Computed values

## La3Co4Si4(105) in Immm, No. 71
r2SCAN meta-GGA results
γ_surf: 1.29 J/m2

## AlTaO4 in Pbcn, No. 60
G0W0 from r2SCAN results
calculated G₀W₀ quasiparticle band gap: 5.54 eV

## K2CeO3 in C2/m
r2SCAN meta-GGA results
volume: 17.5 Å³ per atom

## ZnIn2SnO6 in Ibca, No. 73
HSE06 hybrid DFT results
calculated smallest direct gap: 2.65 eV

## ScWSi(0001) in P-62m, No. 189
r2SCAN meta-GGA results
γ_surf: 2.19 J/m2

## ThRh3B in Pm-3m, No. 221
r2SCAN meta-GGA results
elongation of the Wulff shape: 1
flatness of the Wulff construction: 1
percentage of total facet area from the dominant form in the equilibrium morphology: 37 %
average surface energy of the equilibrium crystal shape: 1.967 J/m2
energy of formation of a 5 nm nanocrystal: -0.691 eV atom⁻¹
Wulff shape sphericity Ψ: 0.97

## MgHfO3 in R-3, No. 148
HSE06 hybrid DFT results
calculated band gap: 6.78 eV

## LN-type ZnTiO3, Sb at the Ti position
the study of a defect (r2SCAN, against HSE06's band edges) results
defect formation energy at mid-gap under the most favorable growth conditions: -0.61 eV

## Y3Pd2In3(11-21) in P-62m, No. 189
r2SCAN meta-GGA results
γ_surf: 1.07 J/m2

## CdAu2GeTe2S2 in C2
r2SCAN+rVV10 results
ΔEf: -0.19 eV atom⁻¹

## HfTaC2(10-14) in R-3m, No. 166
RPBE results
RPBE ΔE_ads(*N): 0.44 eV

## diamond cubic Si(211)
r2SCAN meta-GGA results
γ_surf: 1.66 J/m2
observed: Si (Fd-3m): surface energy 1.24 J/m²

## CeNi2Ga in Pmma, No. 51
a learned potential, on slabs that it relaxed and DFT didn't results
mean surface energy γ of the equilibrium morphology (slabs relaxed by ML force field, not by DFT): 1.478 J/m2
Wulff area fraction of the main facet family from slabs relaxed with a machine-learning potential but not with DFT: 31 %
flatness of the Wulff polyhedron based on surface slabs relaxed only with a machine-learned force field: 1.43
elongation of the equilibrium crystal shape from slabs relaxed with a machine-learned potential rather than DFT: 1.13
Wulff particle sphericity Ψ (surface slabs relaxed by a machine-learning force field, not DFT): 0.93

## Bi3InO6 in R-3, No. 148
HSE06 hybrid DFT results
ΔEf: -1.18 eV atom⁻¹

## SrZrO3 in R3m, No. 160
HSE06 hybrid DFT results
calculated smallest direct gap: 5.41 eV

## TiS in P-6m2, No. 187
r2SCAN meta-GGA results
modulus of rigidity (G): 107 GPa
Young's modulus: 259 GPa

## SrCaS2 in P4/mmm, No. 123
r2SCAN meta-GGA results
volume: 25.5 Å³ per atom

## NaBa4Al2B8O18Cl3 in P42nm, No. 102
r2SCAN meta-GGA results
net magnetization: 0.00 Bohr magnetons per atom

## B2 MgAg in Pm-3m
r2SCAN meta-GGA results
net magnetization: 0.00 Bohr magnetons per atom

## Mg2CdTeO6 in R3, No. 146
HSE06 hybrid DFT results
ΔEf: -1.81 eV atom⁻¹

## GdCo2Ni2B(110) in Cmm2, No. 35
r2SCAN meta-GGA results
γ_surf: 2.06 J/m2

## YTa3N6 in P21/m, interstitial Mg
a hydrogen-like model (on r2SCAN's band mass) results
remark: a hydrogen-like estimate
donor level below the CBM: 0.00 eV
depth of the defect's deepest level from the nearer band edge: 0.00 eV

## CaZrSb in I4/mmm
r2SCAN meta-GGA results
crystallographic density Dx: 5.20 g/cc
energy relative to competing phases: 69 meV/atom
atomization energy per atom: 4.31 eV atom⁻¹
electronic DOS g(EF): 0.77 per eV per atom

## FeCo2B(110) in Pnma, No. 62
RPBE results
RPBE ΔE_ads(*O): -0.81 eV
RPBE ΔE_ads(*C): 1.52 eV
difference in energy of adsorption (C minus O) at the GGA-RPBE level: 2.327 eV